{"compound": "rutile TiO2 with 4 interstitial H and 1 Ti vacancy in 16 formula units", "system": "stress-free P1 structure, lowest-energy arrangement identified", "method": "DD-PBE0 on r2SCAN+rVV10 geometries", "remark": "not checked against measurements; the rutile cell can't hold a distortion that may lower it", "calculated band gap [eV]": 3.2}
{"compound": "nitrided SiO2 on the polar faces of 4H-SiC", "system": "Si atom (bonded to 1 H at 1.47 Å, 3 O at 1.71 to 1.75 Å and 1 N at 1.89 Å; bonded to the added H; 2.4 Å into the amorphous SiO2 from the interface at the Si face (0001) of 4H-SiC) at interstitial H (charge -1; 2.1 Å into the amorphous SiO2 from the interface at the Si face (0001) of 4H-SiC) in a stack", "method": "PBEsol ΔSCF on HSE06 geometries", "remark": "atoms' shifts narrowly missed their lab check; one small model of the interface; the frozen core made Si's shifts 12% too large in test molecules", "core-level Si 2p binding-energy shift (relative to the same atom without the defect) [eV]": -1.86, "initial-state part of the Si 2p shift (relative to the same atom without the defect) [eV]": -1.73, "final-state (screening) part of the Si 2p shift (relative to the same atom without the defect) [eV]": -0.13}
{"compound": "amorphous Ta60Al15N25", "system": "melt-quenched", "method": "LDA on PBEsol geometries", "remark": "a learned potential made the glass", "density of states at the Fermi level [states/(eV atom)]": 0.49}
{"compound": "gaseous CrO2H(NMe2)⁺", "system": "doublet, rearranged, cation of: (dimethylamido)hydridodioxochromium", "method": "ωB97X-D3(BJ)", "zero-point energy [eV]": 2.664}
{"compound": "ZrHfO4", "space_group": "Pc", "system": "Ga–Al defect pair (Ga_{Hf}–Al_{Hf}), polar orthorhombic phase, Hf and Zr in alternate (001) planes, charge -1, spin 1/2, about C1 symmetry, nucleus: O with 1 Ga at 1.90 Å, 1 Zr at 2.16 Å and 1 Hf at 2.22 Å, 2.91 Å from the atom with the most spin", "method": "HSE06", "remark": "this charge is never the stable one", "principal ¹⁷O hyperfine value (smallest in size) [MHz]": -0.50, "principal ¹⁷O hyperfine value (middle in size) [MHz]": -0.63, "principal ¹⁷O hyperfine value (largest in size) [MHz]": -13.2, "core-polarization part of the isotropic ¹⁷O hyperfine coupling [MHz]": 3.34}
{"compound": "silicon (100) surface (2×1) whose dimers each carry one hydrogen atom and one NH2 group, with all the groups on the same side of the row", "system": "Ru atom (in O2Ru; bonded to 2 O, and to 3 Si of the surface) of reacted RuO4 (split into ORu (on Si) and 3 × O (on Si)), adsorbed at an areal density of 0.85/nm²", "method": "r2SCAN ΔSCF on r2SCAN+rVV10 geometries", "remark": "not checked against measurements; other products may be lower; less sure, as electrons probably drifted into a level that the hole pulls down; less sure for a transition metal in a compound", "core-level Ru 3d5/2 binding-energy shift (relative to Ru bonded to 4 O in gaseous RuO4) [eV]": -11.97, "final-state (screening) part of the Ru 3d5/2 shift (relative to Ru bonded to 4 O in gaseous RuO4) [eV]": -3.70}
{"compound": "bare monoclinic WO3(001)", "system": "reaction H2O → OH* + H* (dissociative adsorption), 1.08 nm² cell", "method": "HSE06-D3(BJ)//r2SCAN+rVV10", "remark": "r2SCAN+rVV10 missed its lab check on barriers", "activation barrier (from the adsorbed state) [eV]": 1.25, "transition-state energy (relative to the separated reactants) [eV]": 0.24, "reverse barrier [eV]": -0.09, "overall barrier (largest rise from any state to a later one) [eV]": 1.33}
{"compound": "silicon (space group Fd-3m) substitutionally doped with selenium to 3.9×10²⁰ atoms/cm³ (0.781 atomic percent)", "system": "periodically repeated neutral dopants, lattice constants fixed at the undoped r2SCAN values, no SOC", "method": "TASK on r2SCAN geometries", "remark": "not checked against measurements; its carriers are neither clearly free nor bound", "calculated mean energy of the impurity band in the gap (above the valence band edge) [eV]": 0.89, "calculated bottom of the impurity band in the gap (above the valence band edge) [eV]": 0.56, "calculated top of the impurity band in the gap (above the valence band edge) [eV]": 1.00, "filling of the impurity band in the gap [%]": 97, "share on Se of the impurity band in the gap [%]": 13, "share on Se's neighbors of the impurity band in the gap [%]": 35}
{"compound": "hydroxylated α-cristobalite SiO2(101) (single silanols, 4.9 OH/nm²)", "system": "C atom (in C3H9O4Si; bonded to 3 H and C) of the adsorbed product of the step O-SiHMe(OEt)* + O3 → O-SiH(OEt)(OOOMe)* (earlier: SiHMe(OEt)2 binds at O-H and loses OEt as EtOH), adsorbed at an areal density of 0.61/nm²", "method": "r2SCAN+rVV10", "remark": "the product may have lower forms", "bond length C-H [Å]": 1.09, "bond length C-C [Å]": 1.51, "height above the adsorbate-free surface's top heavy atom [Å]": 1.6}
{"compound": "TS1 for Mo-O cleavage of MoO2(OH)-OMoO2OH (MoO3 cluster model) by aqueous Cl⁻", "system": "3 further explicit waters, etchant at 1 mol/L, a path on which the metal first binds the new group; at this point: Mo-Cl forms", "method": "B3LYP-D4/C-PCM", "magnitude of the imaginary frequency [cm-1]": 60}
{"compound": "aqueous [TaO(C6H4O2)(OH)2(H2O)]⁻ + C6H6O2 ⇌ [Ta(C6H4O2)2(OH)2]⁻ + 2 H2O", "system": "ligand, in any protonation state: catecholate", "method": "r2SCAN-D4/SMD//B3LYP-D4 with 12 explicit outer waters", "remark": "not checked against measurements, and ωB97M-V/SMD's mean absolute error on binding constants is 2.5 log units", "log10 of the equilibrium constant at 25 °C": 6.8}
{"compound": "amorphous In-Ga oxide (In:Ga = 1:2)", "system": "O atom (bonded to 3 Ga; 2.85 Å from the defect) at an O vacancy (charge +2; the missing O was bonded to 3 Ga; nearest metals Ga at 2.2 Å, Ga at 2.6 Å, Ga at 2.6 Å, Ga at 3.1 Å and Ga at 3.2 Å)", "method": "r2SCAN", "remark": "such values missed their lab check; a learned potential made the glass; includes a lasting rearrangement of the glass", "quadrupole coupling C_Q of ¹⁷O [MHz]": 5.42, "field-gradient asymmetry η": 0.37}
{"compound": "reaction Zr(CH3O)(MeCp)2* → Zr(CH3O)(MeCp)* + (MeCp)* on Al-terminated D023-ZrAl3(110)", "method": "r2SCAN+rVV10//rev-vdW-DF2", "remark": "this method puts whole depositions too far uphill", "reaction energy (each species adsorbed separately) [eV]": -0.30}
{"compound": "Zn4SeS3", "space_group": "P-43m", "system": "Rh on the Zn site, chemically ordered alloy", "method": "r2SCAN with HSE06 band edges", "zero phonon line (hole capture at charge -1) [eV]": 2.19, "relaxation energy (hole capture at charge -1) [eV]": 0.42, "mean phonon energy (hole capture at charge -1) [meV]": 23, "lower bound on the Huang Rhys factor (hole capture at charge -1)": 18.0, "classical barrier to nonradiative capture (hole capture at charge -1) [eV]": 1.86, "emission width at 300 K (hole capture at charge -1) [eV]": 0.36}
{"compound": "diamond(100)-(2×1) surface whose dimer atoms each carry one H", "system": "etch step (*C)CH3 + H(g) → *C• + CH4(g) (H• breaking the last C-C back bond; once the site has reacted with 2 H2), surface area of 1.01 nm² per cell", "method": "RPBE//r2SCAN+rVV10", "remark": "r2SCAN+rVV10 missed its lab check on barriers; semilocal DFT tends to lower or remove radicals' barriers", "activation barrier (from the adsorbed state) [eV]": 0.32, "transition-state energy (relative to the separated reactants) [eV]": 0.40, "reverse barrier (from the adsorbed products) [eV]": 4.95, "overall barrier (largest rise from any state to a later one, desorption included) [eV]": 0.40}
{"compound": "monoclinic HfO2", "system": "Nb–C defect pair (Nb_{Hf}–C_{O}), charge -2, spin 1/2, on the O site with 4 Hf at a mean 2.20 Å, about C1 symmetry, nucleus: Hf with 7 O at 2.05 to 2.27 Å, 3.43 Å from the atom with the most spin", "method": "PBEsol on HSE06 geometries", "remark": "hardly checked against measurements for such a metal; the isotropic part lacks core polarization", "isotropic ¹⁷⁷Hf hyperfine coupling a [MHz]": 13.9, "axial ¹⁷⁷Hf hyperfine coupling b (A∥ = a + 2b) [MHz]": -0.15}